Calculated properties

Within r²SCAN, CrVH<sub>4</sub> (P4/mmm) is found to have a density ρ of 4.60 g/cm³, an energy relative to competing phases of -18 meV per atom, an E<sub>coh</sub> per atom of 3.08 eV atom⁻¹ and a N(E<sub>F</sub>) of 0.23 per eV per atom.
Within r2SCAN+rVV10, InThLa<sub>2</sub> (P4/mmm) is found to have a density ρ of 8.35 g/cm³, an energy relative to competing phases of 77 meV per atom, an E<sub>coh</sub> per atom of 4.66 eV atom⁻¹ and a N(E<sub>F</sub>) of 1.34 per eV per atom.
Within r2SCAN+rVV10, Nb<sub>3</sub>O<sub>7</sub>I (Ama2) (non-spin-polarized) is found to have a density ρ of 4.91 g/cm³ and an E<sub>coh</sub> per atom of 6.43 eV atom⁻¹.
antifluorite K2PtCl6 (Fm-3m) was studied in r2SCAN+rVV10, where its density ρ equals 3.58 g/cm³, its energy relative to competing phases equals -145 meV per atom and its E<sub>coh</sub> per atom equals 3.28 eV atom⁻¹. Measurements on it find a density of 3.5 g/cm³ (cubic, 298 K).
Within r2SCAN+rVV10, BaOHCl (P6<sub>3</sub>mc) is found to have a density ρ of 3.65 g/cm³ and an E<sub>coh</sub> per atom of 4.56 eV atom⁻¹.
TiNa<sub>2</sub>Se<sub>2</sub>S (C2/c) was studied in r2SCAN+rVV10, where its density ρ equals 3.31 g/cm³, its energy relative to competing phases equals 48 meV per atom and its E<sub>coh</sub> per atom equals 3.97 eV atom⁻¹.
Within r2SCAN+rVV10, CsZnSb (P-6m2) is found to have a density ρ of 4.98 g/cm³, an energy relative to competing phases of -82 meV per atom and an E<sub>coh</sub> per atom of 2.26 eV atom⁻¹.
PbB<sub>2</sub>O<sub>3</sub>F<sub>2</sub> (P31m) was studied in r2SCAN+rVV10, where its density ρ equals 6.40 g/cm³ and its E<sub>coh</sub> per atom equals 5.89 eV atom⁻¹.
Within r²SCAN, Be<sub>3</sub>Pd<sub>4</sub> (P4/mmm) is found to have a density ρ of 8.86 g/cm³, an energy relative to competing phases of 42 meV per atom, an E<sub>coh</sub> per atom of 4.49 eV atom⁻¹ and a N(E<sub>F</sub>) of 0.19 per eV per atom.
Within r²SCAN, SnSbTe (P3m1) is found to have a density ρ of 6.19 g/cm³ and an E<sub>coh</sub> per atom of 2.85 eV atom⁻¹.
InBr (Cmcm) was studied in r²SCAN, where its density ρ equals 4.97 g/cm³, its energy relative to competing phases equals -25 meV per atom and its E<sub>coh</sub> per atom equals 2.63 eV atom⁻¹. As measured, it has a density of 4.98 g/cm³.
VO<sub>3</sub>H<sub>2</sub> (Amm2) was studied in r2SCAN+D4, where its density ρ equals 3.35 g/cm³ and its energy relative to competing phases equals 9 meV per atom. When VO3H2 (duttonite, C2/c) is measured, the density is 3.24 g/cm³.
Within r2SCAN+rVV10, Nb4Tc3Pd (Im-3m) is found to have a density ρ of 9.99 g/cm³, an energy relative to competing phases of 125 meV per atom, an E<sub>coh</sub> per atom of 6.72 eV atom⁻¹ and a N(E<sub>F</sub>) of 0.81 per eV per atom.
Within r2SCAN+rVV10, ThCsTe<sub>4</sub> (Cmcm) is found to have a density ρ of 5.92 g/cm³, an energy relative to competing phases of 62 meV per atom, an E<sub>coh</sub> per atom of 3.97 eV atom⁻¹ and a N(E<sub>F</sub>) of 0.27 per eV per atom.
Within r²SCAN, β-LaSc<sub>3</sub>B<sub>4</sub>O<sub>12</sub> is found to have a density ρ of 3.80 g/cm³, an energy relative to competing phases of -6 meV per atom and an E<sub>coh</sub> per atom of 7.04 eV atom⁻¹. When LaSc3B4O12 (monoclinic, C2/c) is measured, the density is 3.8 g/cm³ (single crystal, undoped).
TlCl (Pm-3m) was studied in r²SCAN, where its density ρ equals 7.04 g/cm³ and its E<sub>coh</sub> per atom equals 2.87 eV atom⁻¹. When it is measured, the density is 7.018 g/cm³ (298 K) and the cohesive energy is 2.639 eV per atom.
Ag<sub>3</sub>Rb<sub>2</sub>CsSb<sub>2</sub> (R-3m) was studied in r2SCAN+rVV10, where its density ρ equals 5.38 g/cm³ and its E<sub>coh</sub> per atom equals 2.61 eV atom⁻¹.
FeSeS (P2<sub>1</sub>/c) was studied in r²SCAN, where its density ρ equals 6.18 g/cm³ and its E<sub>coh</sub> per atom equals 3.78 eV atom⁻¹.
Within r²SCAN, Lu<sub>4</sub>SeS<sub>4</sub> (I4/m) is found to have a density ρ of 7.63 g/cm³, an energy relative to competing phases of 13 meV per atom, an E<sub>coh</sub> per atom of 5.72 eV atom⁻¹ and a N(E<sub>F</sub>) of 0.28 per eV per atom.
Within GGA-PBEsol, Mg2AlSi3 (P4/mmm) is found to have a density ρ of 2.70 g/cm³ and a N(E<sub>F</sub>) of 0.39 per eV per atom.
SiBrCl (P2<sub>1</sub>/m) was studied in r2SCAN+rVV10, where its density ρ equals 2.69 g/cm³, its energy relative to competing phases equals 61 meV per atom and its E<sub>coh</sub> per atom equals 3.47 eV atom⁻¹.
BaN<sub>2</sub> (C2/c) was studied in r2SCAN+rVV10, where its density ρ equals 5.03 g/cm³.
Hg<sub>2</sub>Lu (P6/mmm) was studied in r2SCAN+rVV10, where its density ρ equals 14.30 g/cm³, its energy relative to competing phases equals 13 meV per atom, its E<sub>coh</sub> per atom equals 2.44 eV atom⁻¹ and its N(E<sub>F</sub>) equals 0.49 per eV per atom.
NaKSb<sub>2</sub>S<sub>4</sub> (C2) was studied in r2SCAN+rVV10, where its density ρ equals 3.42 g/cm³, its energy relative to competing phases equals 20 meV per atom and its E<sub>coh</sub> per atom equals 3.32 eV atom⁻¹.